{"formula": "W at the Σ7 symmetric tilt grain boundary of bcc Mo with boundary plane (321) and tilt axis [-111]", "case": "X_Mo substitutional at the GB, distance to GB plane 2.9 Å, one X atom per 0.93 nm²", "xc": "r²SCAN", "remark": "this method missed its lab check", "segregation energy from a substitutional site in bulk Mo (negative if bound) [eV]": 0.05}